Computed values

GGA-PBEsol run on CrFePt6 (Pmma), 2 + 2 superlattice finished: avg. distance from Fe to its 12 NNs = 2.726 Å